First-principles data

Q: What does SevenNet-l3i5 (machine-learned potential) give for dizirconium silicide (P63/mmc)?
A: The heat of formation is -0.62 eV/atom.
When Zr2Si (I4/mcm) is measured, the formation enthalpy is -0.724 eV/atom (298 K).

Task: estimate the HSE06 hybrid DFT result for CdCu2SiTe4 (Ama2).
Answer: calculated min. direct gap 1.239 eV and mh* (harmonic average over directions) 0.257 m₀